Calculated properties

| Formula | Symmetry | Theory | Density of states at the Fermi level [per eV per atom] |
|---|---|---|---|
| AgInLa2 | Fm-3m | r²SCAN | 0.83 |